monoclinic HfZrS₄ [No. 12] by HSE06 -> calculated electronic band gap of a single layer 2.02 eV
orthorhombic Ge₄Se₉ [No. 29], F(Se), site 4a at 0.15 0.34 0.48 by r2SCAN+rVV10 with HSE06 band edges -> number of unpaired electrons per defect of charge +1 0.00, number of unpaired electrons per defect of charge 0 1, number of unpaired electrons per defect of charge -1 0.00
monoclinic In₃AlN₄ [No. 8], Va(In), site 2a at 0.24 0 0.91 by r2SCAN with HSE06 band edges (remark: further charges may be stable) -> triple donor level (3+/2+) above E_v 0.43 eV, triple donor level (3+/2+) below E_c 0.98 eV, double donor level (2+/+) above E_v 0.72 eV, double donor level (2+/+) below E_c 0.69 eV
orthorhombic Ba₂CaF₆ [No. 71], Fᵢ by HSE06 -> donor level (+/0) above E_v 0.95 eV, donor level (+/0) below E_c 7.71 eV, acceptor level (0/-) above E_v 1.24 eV, acceptor level (0/-) below E_c 7.42 eV
rutile SnO₂, diffusion of the Nb(Sn)-Va(Sn) complex, triply negative by HSE06 -> E_m along [0 0 1] 3.82 eV, peak energy of the highest guest-atom jump 3.08 eV
rhombohedral Re₆Se₇I₄ [No. 161], O(I), site 6a at 0 0 0.14, in equilibrium with the phases into which the crystal would decompose by r2SCAN+rVV10 with HSE06 band edges -> energy of defect formation with the Fermi level at the gap centre 0.68 eV
hexagonal BiTa₇O₁₉ [No. 188], Taᵢ by HSE06 -> transition level (5+/3+) above E_v 3.64 eV, transition level (5+/3+) below E_c 0.77 eV, transition level (3+/+) above E_v 3.90 eV, transition level (3+/+) below E_c 0.51 eV
Co2B [I4/mcm], dilute Ru solute by r²SCAN (remark: it replaces Co; with a chemical potential of 0.0 eV for the replaced atom) -> solution energy relative to the elemental solute 0.51 eV